First-principles data

## beta-trisilicon tetranitride [P6₃/m], As atom occupying a Si lattice site (AsSi), q = +1, defect density 1×10²⁰ cm⁻³, without phonon-carrier scattering, orientational average
PBEsol (partly with r2SCAN force constants) + T-matrix and Boltzmann transport results
remark: the same calculation in r2SCAN missed its lab check on dopants that give free carriers; the defect's scattering is probably a little low; this method makes the pure crystal's conductivity far too high
phononic thermal conductivity kph at 200 K: 138 W/(m K)
phononic thermal conductivity kph at 400 K: 72.4 W/(m K)
phononic thermal conductivity kph at 600 K: 49.4 W/(m K)

## α-Al2O3 [R-3c], Sc on Al's site, neutral, 1e20 defects/cm³, averaged over directions
r2SCAN + T-matrix and Boltzmann transport results
remark: this method missed its lab check
phononic thermal conductivity kph at 200 K: 61.8 W/(m K)
phononic thermal conductivity kph at 400 K: 24.6 W/(m K)
phononic thermal conductivity kph at 600 K: 16.1 W/(m K)

## diamond (carbon), substitutional B (BC), 1 × 10²⁰ cm⁻³ neutral defects, each with 1 unpaired spin
HSE06 (partly with r2SCAN force constants) + T-matrix and Boltzmann transport results
remark: the same calculation in r2SCAN missed its lab check; leaves out scattering by the defect's spin or reorientation; the change in the bonds probably reaches beyond the atoms calculated; rough, as its electronic state depends on the k-points; the force constants are rough
phononic thermal conductivity kph at 200 K: 2690 W/(m K)
phononic thermal conductivity kph at 400 K: 1040 W/(m K)
phononic thermal conductivity kph at 600 K: 742 W/(m K)

## aluminium antimonide (AlSb), In atom occupying an Al lattice site (InAl), N_defect = 1E+20 cm-3, zero defect charge
r2SCAN + T-matrix and Boltzmann transport results
remark: this method missed its lab check
phononic thermal conductivity kph at 200 K: 43.7 W/(m K)
phononic thermal conductivity kph at 400 K: 24.7 W/(m K)
phononic thermal conductivity kph at 600 K: 16.9 W/(m K)

## gallium monoarsenide (GaAs), Ni in an interstitial position (Niᵢ), N_defect = 1E+20 cm-3, zero defect charge
r2SCAN + T-matrix and Boltzmann transport results
remark: this method missed its lab check
phononic thermal conductivity kph at 200 K: 34.8 W/(m K)
phononic thermal conductivity kph at 400 K: 19.5 W/(m K)
phononic thermal conductivity kph at 600 K: 13.6 W/(m K)

## aluminium nitride (AlN), Ge atom occupying an Al lattice site (GeAl), q = -1, defect density 1×10²⁰ cm⁻³, without phonon-carrier scattering, orientational average
PBEsol (partly with r2SCAN force constants) + T-matrix and Boltzmann transport results
remark: the same calculation in r2SCAN missed its lab check on dopants that give free carriers; the defect's scattering is probably a little low
phononic thermal conductivity kph at 200 K: 122 W/(m K)
phononic thermal conductivity kph at 400 K: 79.7 W/(m K)
phononic thermal conductivity kph at 600 K: 60.7 W/(m K)

## 3C-carborundum, Na atom occupying a Si lattice site (NaSi), neutral defect with 3 unpaired electrons, concentration 1 × 10²⁰ cm⁻³
PBEsol (partly with r2SCAN force constants) + T-matrix and Boltzmann transport results
remark: the same calculation in r2SCAN missed its lab check; leaves out scattering by the defect's spin or reorientation; may not be converged in the phonon mesh; the change in the bonds probably reaches beyond the atoms calculated; from a small supercell, whose images affect the defect strongly
phononic thermal conductivity kph at 200 K: 292 W/(m K)
phononic thermal conductivity kph at 400 K: 157 W/(m K)
phononic thermal conductivity kph at 600 K: 112 W/(m K)

## germanium (Ge), substitutional Se (SeGe), N_defect = 1E+20 cm-3, zero defect charge
HSE06 (partly with r2SCAN force constants) + T-matrix and Boltzmann transport results
remark: the same calculation in r2SCAN missed its lab check; rough, as its electronic state depends on the k-points; the force constants are rough
phononic thermal conductivity kph at 200 K: 51.5 W/(m K)
phononic thermal conductivity kph at 400 K: 30.2 W/(m K)
phononic thermal conductivity kph at 600 K: 21.6 W/(m K)

## alpha-gallium sesquioxide, As atom occupying a Ga lattice site (AsGa), q = +2, defect density 1×10²⁰ cm⁻³, without phonon-carrier scattering, orientational average
r2SCAN + T-matrix and Boltzmann transport results
remark: this method missed its lab check on dopants that give free carriers; the defect's scattering is probably a little low
phononic thermal conductivity kph at 200 K: 25.5 W/(m K)
phononic thermal conductivity kph at 400 K: 11.2 W/(m K)
phononic thermal conductivity kph at 600 K: 7.34 W/(m K)

## cubic BAs [F-43m], Y on B's site, neutral, Y relaxed off the site, like an interstitial beside a vacancy, 1e20 defects/cm³
r2SCAN + T-matrix and Boltzmann transport results
remark: this method missed its lab check
phononic thermal conductivity kph at 200 K: 125 W/(m K)
phononic thermal conductivity kph at 400 K: 78.8 W/(m K)
phononic thermal conductivity kph at 600 K: 63.7 W/(m K)

## bixbyite diindium trioxide [Ia-3], Mo atom occupying an In lattice site (MoIn), 1 × 10²⁰ cm⁻³ defects in the +3 charge state on C2 indium sites, excluding phonon scattering by free carriers
HSE06 (partly with r2SCAN force constants) + T-matrix and Boltzmann transport results
remark: the same calculation in r2SCAN missed its lab check on dopants that give free carriers; the defect's scattering is probably a little low
phononic thermal conductivity kph at 200 K: 15.7 W/(m K)
phononic thermal conductivity kph at 400 K: 7.84 W/(m K)
phononic thermal conductivity kph at 600 K: 5.55 W/(m K)

## IGZO (ZnInGaO₄) [R3m], Zr atom occupying a Ga lattice site (ZrGa), ordered cell, q = +1, no phonon-electron scattering, n_def = 1e20 cm⁻³, isotropic average
r2SCAN + T-matrix and Boltzmann transport results
remark: this method missed its lab check on dopants that give free carriers; the defect's scattering is probably a little low; the real, disordered material conducts heat much less well
phononic thermal conductivity kph at 200 K: 40.0 W/(m K)
phononic thermal conductivity kph at 400 K: 16.5 W/(m K)
phononic thermal conductivity kph at 600 K: 10.5 W/(m K)

## wurtzite InN [P63mc], Sn on In's site, charge +1, no free-carrier scattering, 1e20 defects/cm³, averaged over directions
HSE06 (partly with r2SCAN force constants) + T-matrix and Boltzmann transport results
remark: the same calculation in r2SCAN missed its lab check on dopants that give free carriers; the defect's scattering is probably a little low
phononic thermal conductivity kph at 200 K: 173 W/(m K)
phononic thermal conductivity kph at 400 K: 77.9 W/(m K)
phononic thermal conductivity kph at 600 K: 49.0 W/(m K)

## boron nitride (BN) [F-43m], H in an interstitial position (Hᵢ), 1×10²⁰ cm⁻³ of defects in the +1 charge state, neglecting phonon-carrier scattering
r2SCAN + T-matrix and Boltzmann transport results
remark: this method missed its lab check on dopants that give free carriers; the defect's scattering is probably a little low; rough, as an atom is too loosely held to be harmonic
phononic thermal conductivity kph at 200 K: 781 W/(m K)
phononic thermal conductivity kph at 400 K: 374 W/(m K)
phononic thermal conductivity kph at 600 K: 299 W/(m K)

## zinc-blende Ge₀.₅Si₀.₅, Cu in an interstitial position (Cuᵢ), ordered host, 1×10²⁰ defects per cm³ in charge state +1, excluding free-carrier scattering
HSE06 (partly with r2SCAN force constants) + T-matrix and Boltzmann transport results
remark: the same calculation in r2SCAN missed its lab check on dopants that give free carriers; the real, disordered material conducts heat much less well
phononic thermal conductivity kph at 200 K: 72.5 W/(m K)
phononic thermal conductivity kph at 400 K: 41.9 W/(m K)
phononic thermal conductivity kph at 600 K: 31.3 W/(m K)

## alpha-beryllium monoxide, H in an interstitial position (Hᵢ), q = -1, defect density 1×10²⁰ cm⁻³, without phonon-carrier scattering, orientational average
HSE06 (partly with r2SCAN force constants) + T-matrix and Boltzmann transport results
remark: the same calculation in r2SCAN missed its lab check on dopants that give free carriers; the defect's scattering is probably a little low
phononic thermal conductivity kph at 200 K: 341 W/(m K)
phononic thermal conductivity kph at 400 K: 158 W/(m K)
phononic thermal conductivity kph at 600 K: 109 W/(m K)

## zinc-blende InP [F-43m], vacancy on P's site, charge +3, no free-carrier scattering, 1e20 defects/cm³
PBEsol (partly with r2SCAN force constants) + T-matrix and Boltzmann transport results
remark: the same calculation in r2SCAN missed its lab check on dopants that give free carriers; the defect's scattering is probably a little low; a lower structure may have been missed; this charge state may not be the stable one
phononic thermal conductivity kph at 200 K: 17.7 W/(m K)
phononic thermal conductivity kph at 400 K: 10.7 W/(m K)
phononic thermal conductivity kph at 600 K: 7.70 W/(m K)

## MgO [Fm-3m], Cu on Mg's site, charge -1, no free-carrier scattering, 1e20 defects/cm³
PBEsol (partly with r2SCAN force constants) + T-matrix and Boltzmann transport results
remark: the same calculation in r2SCAN missed its lab check on dopants that give free carriers; the defect's scattering is probably a little low
phononic thermal conductivity kph at 200 K: 62.7 W/(m K)
phononic thermal conductivity kph at 400 K: 32.8 W/(m K)
phononic thermal conductivity kph at 600 K: 21.4 W/(m K)

## zinc monoxide (ZnO), Bi atom occupying a Zn lattice site (BiZn), q = +1, defect density 1×10²⁰ cm⁻³, without phonon-carrier scattering, orientational average
r2SCAN + T-matrix and Boltzmann transport results
remark: this method missed its lab check on dopants that give free carriers; the defect's scattering is probably a little low
phononic thermal conductivity kph at 200 K: 31.2 W/(m K)
phononic thermal conductivity kph at 400 K: 18.7 W/(m K)
phononic thermal conductivity kph at 600 K: 13.0 W/(m K)

## gallium mononitride (GaN), Ir atom occupying a Ga lattice site (IrGa), q = +2, defect density 1×10²⁰ cm⁻³, without phonon-carrier scattering, orientational average
PBEsol (partly with r2SCAN force constants) + T-matrix and Boltzmann transport results
remark: the same calculation in r2SCAN missed its lab check on dopants that give free carriers; the defect's scattering is probably a little low; from a small supercell, whose images affect the defect strongly
phononic thermal conductivity kph at 200 K: 112 W/(m K)
phononic thermal conductivity kph at 400 K: 65.1 W/(m K)
phononic thermal conductivity kph at 600 K: 48.5 W/(m K)

## cubic boron monophosphide, As in an interstitial position (Asᵢ), 1×10²⁰ cm⁻³ of defects in the -1 charge state, neglecting phonon-carrier scattering
r2SCAN + T-matrix and Boltzmann transport results
remark: this method missed its lab check on dopants that give free carriers
phononic thermal conductivity kph at 200 K: 199 W/(m K)
phononic thermal conductivity kph at 400 K: 99.8 W/(m K)
phononic thermal conductivity kph at 600 K: 72.8 W/(m K)

## aluminium arsenide (AlAs), Si atom occupying an Al lattice site (SiAl), 1×10²⁰ cm⁻³ of defects in the +1 charge state, neglecting phonon-carrier scattering
HSE06 (partly with r2SCAN force constants) + T-matrix and Boltzmann transport results
remark: the same calculation in r2SCAN missed its lab check on dopants that give free carriers; the defect's scattering is probably a little low
phononic thermal conductivity kph at 200 K: 114 W/(m K)
phononic thermal conductivity kph at 400 K: 55.2 W/(m K)
phononic thermal conductivity kph at 600 K: 35.4 W/(m K)